DFT results

monoclinic In3GaAl3P7 (Cm, no. 8), neutral vacant P site (site 7 of 7), 42-atom host supercell
functional: SOGGA
remark: doubtful: the moment doesn't fit the electron count, so bands are partly filled on this k-mesh
calculated largest Eg near the Fermi energy: 0.220 eV
calculated HOMO-LUMO gap: 0.000 eV